r²SCAN predicts that C49 ZrSi2 has a magnetization M of 0.0 μB per atom.

r²SCAN gives Ag2Br3 (R-3c) (remark: the magnetic order is undecided) a magnetization M of 0.2 μB per atom.

r²SCAN predicts that Ti4In2C (Pnnm) has a magnetization M of 0.0 μB per atom.

r2SCAN+rVV10 predicts that Bi3S4 (R-3m) has a magnetization M of 0.0 μB per atom.

r²SCAN predicts that ScRh2Al (Fm-3m) has a magnetization M of 0.0 μB per atom.

r2SCAN+rVV10 predicts that AgCuCdSiS4 (I-4) has a magnetization M of 0.0 μB per atom.

r²SCAN predicts that Ag3Au3In (P6_3/m) has a magnetization M of 0.0 μB per atom.

r2SCAN+rVV10 gives SnSe3 (P21/m) a magnetization M of 0.0 μB per atom.